First-principles data

We ran GGA-PBEsol on the (100) surface of Nb3MoCN2 [I4mm] (8.7 Å film) and found that its work function is 3.52 eV. We ran GGA-PBE on the (110) surface of NbP [I41md] (3.5 Å film) and found that its surface energy is 2.09 J/m².